Within r2SCAN meta-GGA, Ga2AsPO6 [R3m] is found to have a mean electron effective mass of 0.40 m_e.
Within vdW-DF-C09, Hf₃ZrO₈ [P-4m2] is found to have a mean electron effective mass of 0.97 m_e.
Within GFN1-xTB (tight binding), 6H-SiC [P63mc] is found to have a mean electron effective mass of 0.61 m_e. Measurements on it find an electron mass of 0.69 m_e (6H).
KCd₂InS₄ [I-42m] was studied in r2SCAN meta-GGA (remark: doubtful: it relaxed to a cell whose proportions differ from the given one's by over 8%), where its mean electron effective mass equals 0.18 m_e.
MgCdZn4Se6 [P3m1] (-1.5% uniaxial strain along [1-100]) was studied in HSE06 hybrid DFT, where its mean electron effective mass equals 0.14 m_e.
Within HSE06 hybrid DFT, Mg2V2O7 [C2/m] (remark: doubtful) is found to have a mean electron effective mass of 2.05 m_e.
CsScH₂P₂O₈ [P2₁/c] (+1.5% uniaxial deformation along [100]) was studied in vdW-DF-C09 (remark: doubtful), where its mean electron effective mass equals 7.09 m_e.
Within r2SCAN meta-GGA, InGa5Al2As8 [C2] is found to have a mean electron effective mass of 0.08 m_e.
Ga₄GeSb₂Se [I-42m] was studied in r2SCAN meta-GGA, where its mean electron effective mass equals 0.03 m_e.
Within DFT-LDA, KSnAs [P6₃mc] ((10-10) biaxial strain, ε = +2%) is found to have a mean electron effective mass of 0.09 m_e.
Al₂TiO₅ [Pnnm] ((010) biaxial strain, ε = +3%) was studied in DFT (PBEsol), where its mean electron effective mass equals 2.17 m_e.
Within TM, 9R perovskite BaSiO₃ ((0001) biaxial strain, ε = -0.75%) is found to have a mean electron effective mass of 0.42 m_e.